{"compound": "Al4As3Sb", "space_group": "Cm", "method": "r²SCAN", "lattice constant a [Å]": 13.47, "lattice constant b [Å]": 8.186, "lattice constant c [Å]": 9.775}
{"compound": "NbVC", "space_group": "Pnma", "method": "SevenNet-l3i5 (machine-learned potential)", "energy of formation [eV per atom]": -0.42}
{"compound": "CdGaSbSe", "space_group": "R3m", "system": "(11-20)-oriented surface, 6.5 Å thick film", "method": "PBEsol", "electron affinity [eV]": 4.29}
{"compound": "RbHg2AlTe4", "space_group": "I222", "method": "HSE06", "calculated band gap [eV]": 1.96}
{"compound": "stannite copper cadmium tin sulfide", "method": "HSE06", "calculated gap between filled and empty levels [eV]": 1.069}
{"compound": "Cu4O3", "space_group": "I4_1/amd", "system": "Zn-for-Cu substitution (Zn_Cu) (4-fold site), on 1 of 16 sublattice sites", "method": "PBEsol", "remark": "doubtful: it relaxed to a cell whose proportions differ from the given one's by over 8%", "density of states within about 0.4 eV of the Fermi level [states/eV per atom]": 0.345, "spin polarisation near the Fermi level [%]": -3.08, "net spin moment of the cell [μB]": 2.331, "largest spin moment on one atom [μB]": 0.408}
{"compound": "FeCo2", "space_group": "C2/m", "system": "(001)-oriented surface, 11.9 Å thick film", "method": "PET-OMat-S (machine-learned potential)", "surface energy [J/m²]": 2.68}
{"compound": "Ti3Cr3CN5", "space_group": "P3m1", "system": "P-for-N substitution (P_N) (site 1 of 5), on 1 of 20 sublattice sites", "method": "r²SCAN", "remark": "not the ground state", "lattice constant a [Å]": 3.014, "lattice constant c [Å]": 14.63, "mean distance from the doped site to its 6 nearest neighbours [Å]": 2.281, "change in volume per atom [%]": 2.519}
{"compound": "Cs3Rb2AuBi2", "space_group": "R-3m", "method": "HSE06", "energy of formation [eV per atom]": -0.46}
{"compound": "SrSn2Te3", "space_group": "Pmc21", "system": "(110) surface, 4.0 Å film", "method": "r2SCAN+rVV10", "remark": "doubtful: it includes the strain energy of another functional's geometry", "surface energy [J/m²]": 0.33}
{"compound": "Na9TaV2Te12", "space_group": "P3m1", "method": "HSE06", "volume [Å³ per atom]": 31.5}
{"compound": "Mg2ZnWO6", "space_group": "R3", "system": "Sb substituting for Mg (site 2 of 2), 1 in 8", "method": "r²SCAN", "lattice constant a [Å]": 5.215, "change in volume per atom [%]": 3.416}
{"compound": "Sc2CrH6", "space_group": "Fm-3m", "system": "vanadium-for-Cr substitution, on 1 of 4 sublattice sites", "method": "r²SCAN", "remark": "doubtful", "largest spin moment on one atom [μB]": 0.629}
{"compound": "triiron aluminide", "space_group": "P6_3/mmc", "system": "(0001)-oriented surface, 10.3 Å thick film", "method": "PBEsol+SOC", "net moment [μB per atom]": 1.73}
{"compound": "P2S7", "space_group": "P-1", "system": "neutral S vacancy defect (Vac_S) (site 1 of 7), P-rich environment, 36 atoms per supercell", "method": "r2SCAN+D3(BJ)", "defect formation energy [eV]": 1.33}
{"compound": "Pd3AgCu2", "space_group": "P-3m1", "system": "(10-10)-oriented surface, 9.4 Å thick film", "method": "LDA", "remark": "doubtful: it includes the strain energy of another functional's geometry", "surface energy [J/m²]": 2.09}
{"compound": "FeCoPd2P2", "space_group": "P-4m2", "system": "Ag-for-Pd substitution (Ag_Pd), on 1 of 8 sublattice sites", "method": "r2SCAN+SOC", "substitution energy [eV]": 1.03}
{"compound": "magnesium metasilicate post-perovskite", "space_group": "Cmcm", "system": "Bi-for-Si substitution (Bi_Si), doped with 25% bismuth", "method": "evGW0@r2SCAN", "calculated gap between filled and empty levels [eV]": 2.963}
{"compound": "Ti5Ge", "space_group": "Cmmm", "method": "r²SCAN", "volume [Å³ per atom]": 16.4}
{"compound": "cadmium metastannate", "space_group": "Pnma", "system": "Ge-for-Sn substitution (Ge_Sn), on 1 of 8 sublattice sites", "method": "LDA", "remark": "doubtful: it includes the strain energy of another functional's geometry", "substitution energy [eV]": 0.06}
{"compound": "selenium", "space_group": "P2_12_12_1", "system": "neutral interstitial Se (Se_i), 32-atom supercell", "method": "r2SCAN+D3(BJ)", "largest shift of a host atom [Å]": 2.471}
{"compound": "Ca3Cu4Si2", "space_group": "C2/m", "system": "(010) surface, 8.0 Å film", "method": "optB86b-vdW", "work function [eV]": 3.87}
{"compound": "Ge3Si", "space_group": "R3m", "system": "neutral Ge vacancy defect (Vac_Ge) (site 4 of 6), 72-atom supercell", "method": "r²SCAN", "mean outward shift of the defect site's first shell of neighbours [Å]": -0.609, "largest shift of a host atom [Å]": 2.307}
{"compound": "Pt4Zn3Ga", "space_group": "I4/mmm", "system": "(100)-oriented surface, 6.0 Å thick film", "method": "PBEsol", "work function [eV]": 4.78}